* Ti5Ta5P6 in Amm2: r2SCAN resistivity × MFP, worst axis 32.1 ×10⁻¹⁶ Ω m²
* tetragonal Y2RhIr3Ga4 in P-4m2: r2SCAN resistivity × MFP, worst axis 26.3 ×10⁻¹⁶ Ω m²
* tetragonal Ca2BiAs2 in P4/mbm: r2SCAN+rVV10 resistivity × MFP, worst axis 55.7 ×10⁻¹⁶ Ω m²
* ScMgPd4Ga2 in P4/mmm: r2SCAN resistivity × MFP, worst axis 10.9 ×10⁻¹⁶ Ω m²